Within SevenNet-0+D3(BJ) (machine-learned potential), Cs₂F₆Re in P-3m1, trigonal is found to have a K0 of 24 GPa.
Within DFT-r2SCAN, ordered Zr₀.₅Ti₁.₅B in P-1, triclinic is found to have a D(E) averaged from about 0.4 eV below to about 0.4 eV above EF of 0.690 states/eV per atom and a total energy with respect to the Cm-ordered phase of -28.70 meV per atom.
Within SevenNet-l3i5 (machine-learned potential), Sr2Ag2CoO2Se2 in I4/mmm is found to have an arithmetic mean of the Voigt and Reuss shear moduli of 28.51 GPa, an aggregate Young's modulus Y (VRH) of 74.35 GPa, an elastic stiffness c11 of 111.1 GPa, an elastic stiffness c12 of 64.26 GPa, an elastic stiffness c13 of 42.32 GPa and an elastic stiffness c33 of 72.49 GPa.
AsBiLu₄Sb₂ in P2/m, monoclinic was studied in MACE-MPA-0 (machine-learned potential) (remark: without LO-TO splitting), where its highest phonon wavenumber at q = 0 (without LO–TO splitting) equals 155 1/cm.
AsB₄BiSb₂ in Amm2, orthorhombic was studied in DFT-HSE06, where its theoretical minimum vertical band gap equals 1.040 eV.
Within HSE06+D3, CH₇P₇O₄ in Pc, monoclinic (+2% biaxial strain parallel to (100), zero out-of-plane strain) is found to have a mean NN distance of 1.482 Å, a minimum first-shell distance around P of 1.407 Å and a distance from phosphorus to the furthest atom in its first coordination sphere of 2.270 Å.
Within PET-OMAD-S (machine-learned potential), Cd₂GeInSr in I4mm, tetragonal is found to have a frequency of the lowest Γ-point optical mode (negative values denote imaginary frequencies) of 39.14 1/cm.
Within DFT-r2SCAN, MgPb4S5 in R-3m is found to have a ΔHf of -0.83 eV atom⁻¹.